Simulation summary

Compound & Symmetry & System & Theory & Remark & Surface energy [J/m2] \\
\hline
HfSiO$_{4}$(100) slab & Pmn2$_{1}$, orthorhombic & 8.9 Å slab & PBE & doubtful: it includes the strain energy of another functional's geometry & 0.8 \\